Compound & Symmetry & System & Theory & Remark & Surface energy σ [J/m2] \\
\hline
ZrAu2Al & P63/mmc & (10-10) surface, 7.6 Å film & MS-B86bl & doubtful: it includes the strain energy of another functional's geometry & 1.8 \\
orthorhombic CdTe(001) & Pnma, No. 62 & t$_{film}$ = 11.5 Å & TPSS & doubtful: it includes the strain energy of another functional's geometry & 0.1 \\
monoclinic Ba$_{2}$Cu$_{2}$O$_{3}$(100) & C2/m, No. 12 & t$_{film}$ = 12.9 Å & PBEsol & - & 0.5 \\
perite PbBiO$_{2}$Cl(110) & - & t$_{film}$ = 20.4 Å & LDA & - & 0.6 \\
ZnVO3 & Cmcm & (010) surface, 15.2 Å film & PBEsol & - & 0.8 \\
tetragonal Fe$_{4}$RhPd$_{4}$(100) & I4/mmm, No. 139 & t$_{film}$ = 7.9 Å & r2SCAN & - & 2.0 \\
rhombohedral SrZn$_{3}$(11$\bar{2}$0) & R$\bar{3}$m, No. 166 & t$_{film}$ = 8.6 Å & MACE-MPA-0 (machine-learned potential) & - & 0.7 \\
Cs4BeP2 & R-3m & (11-20) surface, 14.9 Å film & PBEsol+D3(BJ) & doubtful: it includes the strain energy of another functional's geometry & 0.4 \\
tetragonal Ta$_{4}$Ru$_{3}$Al(110) & P4/mmm, No. 123 & t$_{film}$ = 6.3 Å & r2SCAN & - & 2.2 \\
BaSr4Ca8 & C2/m & (010) surface, 8.5 Å film & HSE06 & doubtful: it includes the strain energy of another functional's geometry & 0.4 \\
triclinic V$_{2}$AgO$_{6}$(100) & P$\bar{1}$, No. 2 & t$_{film}$ = 13.8 Å & r2SCAN & doubtful: it includes the strain energy of another functional's geometry & 0.5 \\
tetragonal ordered Hf$_{0.2}$Ti$_{0.8}$N(110) & I4/mmm, No. 139 & t$_{film}$ = 6.4 Å & AM05 & doubtful: it includes the strain energy of another functional's geometry & 1.5 \\
tetragonal SrScSn(100) & P4/nmm, No. 129 & t$_{film}$ = 9.5 Å & r2SCAN & - & 0.9 \\
hexagonal Hf$_{2}$Mn$_{3}$Fe(10$\bar{1}$0) & P6$_{3}$/mmc, No. 194 & t$_{film}$ = 4.2 Å & PBEsol & - & 2.8 \\
orthorhombic FeCoNi$_{4}$(110) & Pmm2, No. 25 & t$_{film}$ = 6.0 Å & HISS & doubtful: it includes the strain energy of another functional's geometry & 1.4 \\
tetragonal RbLiSe(100) & P4/nmm, No. 129 & t$_{film}$ = 20.5 Å & PET-MAD-S 1.6 (machine-learned potential) & - & 0.4 \\
tetragonal YRuSb$_{2}$(101) & P4/nmm, No. 129 & t$_{film}$ = 11.8 Å & HSE12s & doubtful: it includes the strain energy of another functional's geometry & 1.0 \\
tetragonal InAu$_{2}$Sb(110) & P4/mmm, No. 123 & t$_{film}$ = 8.4 Å & r2SCAN & - & 0.4 \\
orthorhombic La$_{3}$Cu(100) & Imm2, No. 44 & t$_{film}$ = 5.4 Å & BEEF-vdW & doubtful: it includes the strain energy of another functional's geometry & 0.9 \\
rhombohedral Zr$_{4}$C$_{3}$P(11$\bar{2}$0) & R$\bar{3}$m, No. 166 & t$_{film}$ = 6.7 Å & MACE-MPA-0 (machine-learned potential) & - & 2.4 \\
rhombohedral SrIr$_{2}$CuGa$_{4}$(11$\bar{2}$0) & R$\bar{3}$m, No. 166 & t$_{film}$ = 6.3 Å & HSE06 & doubtful: it includes the strain energy of another functional's geometry & 1.0 \\
hexagonal Mg$_{3}$La$_{3}$PdAu$_{2}$(10$\bar{1}$0) & P$\bar{6}$2m, No. 189 & t$_{film}$ = 6.7 Å & PBEsol & - & 1.1 \\
rhombohedral Mn$_{3}$Ga$_{4}$(10$\bar{1}$1) & R$\bar{3}$m, No. 166 & t$_{film}$ = 3.5 Å & PBEsol & - & 1.6 \\
tetragonal NaTlO$_{2}$(101) & I4$_{1}$/amd, No. 141 & t$_{film}$ = 4.3 Å & SevenNet-l3i5+D3(BJ) (machine-learned potential) & - & 0.7 \\
monoclinic ordered Sc$_{2}$S$_{2.5}$Se$_{0.5}$(010) & C2/m, No. 12 & t$_{film}$ = 3.7 Å & PBEsol & - & 0.7 \\
B2NP & Pmc21 & (110) surface, 7.5 Å film & PBEsol & - & 0.6 \\
trigonal B$_{3}$P$_{2}$As(11$\bar{2}$0) & P3m1, No. 156 & t$_{film}$ = 9.8 Å & r2SCAN & - & 1.8 \\
monoclinic PbS(010) & P2$_{1}$/m, No. 11 & t$_{film}$ = 4.0 Å & r2SCAN & doubtful & 0.3 \\
trigonal Cs$_{2}$FeF$_{6}$(11$\bar{2}$0) & P$\bar{3}$m1, No. 164 & t$_{film}$ = 9.1 Å & PBEsol & - & 0.2 \\
orthorhombic Sn$_{2}$Ge$_{3}$C(100) & Imm2, No. 44 & t$_{film}$ = 5.8 Å & PBEsol & - & 0.7 \\
trigonal Sr$_{6}$Rh$_{2}$Ag(10$\bar{1}$1) & P$\bar{3}$1m, No. 162 & t$_{film}$ = 9.5 Å & N12 & doubtful: it includes the strain energy of another functional's geometry & 0.4 \\
orthorhombic Nb$_{8}$Ge(100) & Fmmm, No. 69 & t$_{film}$ = 9.2 Å & r2SCAN+rVV10 & - & 2.4 \\